## gallium phosphide GaP (space group R-3m), neutral native P interstitial (P_{i}), 28-atom host supercell
HSE06 hybrid DFT results
calculated widest band gap in the vicinity of the Fermi level: 0.237 eV
calculated gap between the highest occupied and lowest unoccupied levels: 0.237 eV
total spin magnetic moment of the cell: 1 Bohr magnetons
highest spin moment of any atom: 0.170 Bohr magnetons
measured: undoped GaP (zincblende, F-43m): band gap 2.27 eV (300 K, indirect)

## IrCoNiSi6 (space group I4mm)
r2SCAN meta-GGA results
DOS within ~0.2 eV of EF: 0.285 states/eV per atom

## ordered Ge0.5SiSn0.5C (space group P3m1), neutral native Sn interstitial (Sn_{i}), vs. pure elements, 24 atoms/cell
DFT (PBEsol) results
formation enthalpy: 3.69 eV

## Sn2PtSSe5 (space group Cm), As-for-Se substitution (As_{Se}) (site 2 of 3), As doping level: 20%
PBE+D3(BJ) results
a: 6.654 Å
unit cell dimension b: 11.58 Å
c-axis lattice parameter: 5.234 Å
mean dopant–neighbour distance over the 3 closest atoms: 2.658 Å
change in cell volume per atom: -5.877 %

## chalcopyrite AgInTe2(110) slab, 7.0 Å slab
DFT (PBE) results
conduction band minimum below the vacuum level: 4.13 eV

## ordered In0.5Al0.5N (space group P3m1)
r2SCAN meta-GGA results
highest Gamma-point phonon wavenumber of the calculated cell: 726.4 cm⁻¹

## ScAlN2 (space group Pna21), (010) surface, 13.7 Å film
r2SCAN meta-GGA results
E_vac − E_VBM: 4.76 eV

## Rh, (001)-oriented slab, approximately 12 Å thick, with Pd on the outermost Rh sites
DFT (PBE) results
vacuum work function: 4.96 eV

## ordered InP0.8As0.2(100) slab (space group Imm2), 6.4 Å slab
DFT (PBE) results
conduction band minimum below the vacuum level: 4.48 eV

## Bi, (11-20)-oriented slab, approximately 14 Å thick, with As on the outermost Bi sites
r2SCAN meta-GGA results
vacuum work function: 4.63 eV

## GeSi5 (space group Imm2), Al-for-Ge substitution (Al_{Ge}), 1/5 substitution
DFT (PBE) results
a: 3.902 Å
unit cell dimension b: 11.71 Å
c-axis lattice parameter: 5.540 Å
mean dopant–neighbour distance over the 4 closest atoms: 2.446 Å
change in cell volume per atom: 0.403 %

## eta-AuSn4(001) slab (space group Ccce), 10.0 Å slab
DFT (PBE) results
DOS within ~0.2 eV of EF: 0.458 states/eV per atom

## scandium tantalum boride ScTaB4 (space group Pmmm), Zr-for-Sc substitution (Zr_{Sc}), 1/4 substitution
DFT (PBE) results
a: 3.106 Å
unit cell dimension b: 3.406 Å
c-axis lattice parameter: 5.393 Å
mean dopant–neighbour distance over the 12 closest atoms: 2.492 Å
change in cell volume per atom: 0.711 %

## AuI (space group P42/ncm), sheet, 2 layers
r2SCAN+rVV10 results
E_vac − E_VBM: 5.07 eV

## bcc Fe(001) slab (space group Im-3m), 9.8 Å slab
AM05 results
magnetization M: 2.48 Bohr magnetons per atom

## rock-salt TiN(110) slab, 10.4 Å slab
PET-MAD-S 1.6 (machine-learned potential) results
surface energy γ: 3.06 J/m^2